Calculated properties

| formula | symmetry | case | theory | remark | result |
|---|---|---|---|---|---|
| Ca2PdZn4Si3 | P-4m2 | Sr substituting for Ca, 1 in 8 | hybrid DFT (HSE06) | - | electronic density of states near the Fermi level (within about 0.4 eV) 0.258 states/eV per atom |
| TaMo2S6 (tantalum molybdenum sulfide) | Cm, monoclinic | isolated sheet, 1-layer slab | HSE06+D3(BJ) | - | vacuum work function 6.06 eV |
| intermetallic NbCuAl | I4mm, tetragonal | (110) surface, thickness t = 4.1 Å | r²SCAN+SOC | - | electronic density of states near the Fermi level (within about 0.2 eV) 0.760 states/eV per atom |
| Sr2AgGa3Al4 | P-4m2 | Li substituting for Ag, 1 in 4 | DFT-PBEsol | doubtful | electronic density of states near the Fermi level (within about 0.4 eV) 0.268 states/eV per atom |
| WSTe | - | molybdenum substituting for tungsten (6-fold site) in a sheet, 1/12 substitution | hybrid DFT (HSE06) | - | CBM depth below vacuum 3.65 eV |
| intermetallic RhCo2Ni | P4mm, tetragonal | (110) surface, thickness t = 5.4 Å | DFT (r2SCAN) | - | average nearest-neighbour interatomic distance 2.449 Å; slab thickness d between the centres of the outermost atoms 3.843 Å; minimum distance between any two atoms 2.382 Å |
| Hf4NbC4 (hafnium niobium carbide) | I4/m, tetragonal | neutral neon in an interstitial position, 36-atom supercell, referenced to the pure elements | DFT-PBEsol | - | formation enthalpy 4.15 eV |
| Cu4In3GaO8 (copper indium gallium oxide) | P2/m, monoclinic | neutral indium self-interstitial, 32-atom supercell, referenced to the pure elements | hybrid DFT (HSE06) | doubtful: it includes the strain energy of another functional's geometry | formation enthalpy 4.10 eV |